DFT results

Formula; Space group; System; Functional; Remark; Result
Pd2Si; P-62m; antisite disorder, long-range order parameter 0.90, where 1 is ordered and 0 random; LDA on PBEsol geometries; a cell changed shape, which a film might not allow; "N(EF) 0.22 states/(eV atom); excess energy per atom over the defect-free crystal 0.075 eV/atom"
Al₅Mo; #167; site-exchange disorder, long-range atomic order 0.74, ordered limit 1, random limit 0; r2SCAN on PBEsol geometries; -; "N(EF) 0.31 states/(eV atom); excess energy per atom over the defect-free crystal 0.082 eV/atom"
WSi₂ (tungsten silicide); #139; random distribution of interstitial nitrogen, c = 3.2/100 per lattice site; PBEsol; -; N(EF) 0.13 states/(eV atom)
Al3Sc; Pm-3m; free-standing 1.18 nm thick (111) film, 5 atomic layers, with 3.5 N atoms/nm² adsorbed in an ordered layer on the top face; RPBE on rescaled r2SCAN geometries; -; DOS at EF per conductor atom 0.381 states/(eV atom)